DFT results

W→Ir substitution (W in place of Ir) at the Σ3 (112)[1-10] symmetric tilt GB in CsCl-structure IrAl, solute swapped for an Ir atom 1.4 Å from the plane of the boundary, one per 0.88 nm² of boundary area / r2SCAN (remark: not checked against measurements) / segregation energy from a substitutional site in bulk IrAl (negative if bound) 0.35 eV